Calculated properties

crystal; space group; system; theory; remark; energy of substitution [eV]
fcc In; -; Ag_{In} defect, substituted fraction x = 1/27; optB86b-vdW; doubtful: it includes the strain energy of another functional's geometry; 0.28
BaSrRu2O6; Amm2; N_{O} defect (site 2 of 4), substituted fraction x = 1/18; GGA-PBE; -; 2.09
In2GaAlO6; R3; Hg_{Al} defect, substituted fraction x = 1/4; GGA-PBE; -; 8.58
MgGa3; P6_3/mmc; Pb_{Mg} defect, substituted fraction x = 1/6; PET-MAD-S 1.6 (machine-learned potential); doubtful: it relaxed to a cell whose proportions differ from the given one's by over 8%; 0.74
CuIn2Al3O8; P1; Ga_{In} defect (site 2 of 2), substituted fraction x = 1/4; r²SCAN; doubtful: it includes the strain energy of another functional's geometry; -0.65
alpha-WO3; P4/ncc; vanadium substituting for W, substituted fraction x = 1/8; GGA-PBEsol; doubtful: the cells may differ in a second way, such as a distortion that only some of them made, so their differences needn't come from the stated change; 1.71
Zr2CN; P4/mmm; S_{N} defect, substituted fraction x = 1/8; MACE-MPA-0 (machine-learned potential); -; 1.26
BiSbSe2Br2; P2_1/m; S_{Se} defect (next to 3 Sb), substituted fraction x = 1/8; LDA; doubtful: it includes the strain energy of another functional's geometry; -0.22
InGaPAs; R3m; Al_{Ga} defect, substituted fraction x = 1/7; PET-OMAD-S (machine-learned potential); -; -0.34
zinc-blende ZnS; F-43m; N_{S} defect, substituted fraction x = 1/16; GGA-PBEsol; doubtful; 2.96
CdHgS2; P3m1; Cl substituting for S (next to 1 Cd and 3 Hg), 1 in 18; GGA-PBEsol; -; -0.16
Ti2ReB2; P4/mbm; Pb_{Re} defect, substituted fraction x = 1/6; r²SCAN+rVV10; doubtful: it includes the strain energy of another functional's geometry; 3.20
ZrSiC2; R3m; In_{Si} defect, substituted fraction x = 1/7; MACE-MPA-0 (machine-learned potential); -; 0.34
CoNiGeSi3; R3m; Mn_{Ni} defect, substituted fraction x = 1/4; r²SCAN; doubtful: it includes the strain energy of another functional's geometry; 1.18
ordered TiCl1.5Br1.5; -; Pb_{Ti} defect in a sheet, substituted fraction x = 1/8; PET-OMat-S (machine-learned potential); -; 1.48
Y2ScAlN4; R-3m; O substituting for N (next to 3 Al and 3 Y), 1 in 16; MACE-MPA-0 (machine-learned potential); -; -3.20
YSc4InN6; Cm; Ti_{Sc} defect (site 3 of 4), substituted fraction x = 1/8; r²SCAN; -; 0.99
NbPt2Si3; Pmc21; Ta substituting for Nb, 1 in 4; r²SCAN; -; 0.28
Ga2Al4PAs5; Cm; Sn_{As} defect (site 1 of 5), substituted fraction x = 1/15; GGA-PBEsol; -; 2.15
TaMoS3Se; P3m1; P substituting for S (site 1 of 3), 1 in 12; PET-MAD-S 1.6 (machine-learned potential); doubtful: it includes the strain energy of another functional's geometry; 1.95
MgHfSi2O7; C2; Au_{Mg} defect, substituted fraction x = 1/4; MACE-MPA-0 (machine-learned potential); -; 6.75
Ga3P2Sb; P3m1; S substituting for P (site 4 of 4), 1 in 12; PET-MAD-S 1.6 (machine-learned potential); -; 0.09
WSeTe; P-6m2; Sc_{W} defect (next to 6 Se), substituted fraction x = 1/8; rev-vdW-DF2; -; -1.19
2H-GaAs; -; Sc_{Ga} defect, substituted fraction x = 1/24; GGA-PBE; doubtful: it includes the strain energy of another functional's geometry; -0.72
ordered Ge1.5Si1.5N4; C2; Al_{Si} defect (site 2 of 2), substituted fraction x = 1/6; WC; doubtful: it includes the strain energy of another functional's geometry; 0.75
Th2SbO2I; P4mm; Te substituting for I, 1 in 4; PET-MAD-S 1.6 (machine-learned potential); -; 0.36
CaPtSi3; I4mm; Sc_{Ca} defect, substituted fraction x = 1/5; r²SCAN; -; 0.48
MoSSe; P-6m2; Sc_{Mo} defect (next to 6 S), substituted fraction x = 1/8; r²SCAN+D3(BJ); -; -0.10
SnSSe; P3m1; As_{S} defect (site 3 of 3), substituted fraction x = 1/12; PET-OMat-S+D3(BJ) (machine-learned potential); -; 1.57
Pb5SSe4; C2/m; Sb substituting for Pb (site 1 of 3), 1 in 15; GGA-PBEsol; -; 1.15
MoN; P6_3/mmc; Ru_{Mo} defect (site 1 of 2), substituted fraction x = 1/16; GGA-PBE; -; 2.47
Zr2AlN; P63/mmc; B substituting for N, 1 in 8; PET-OMAD-S (machine-learned potential); -; 2.88